Simulation summary

formula  symmetry  case  theory  remark  total spin moment per cell [Bohr magnetons]  largest on-site spin moment [Bohr magnetons]
ordered Na₀.₅Li₀.₅S  P3m1  neutral Li vacancy defect (site 2 of 4), simulation box of 48 atoms  PBE  doubtful: the moment doesn't fit the electron count, so bands are partly filled on this k-mesh  0.802  0.049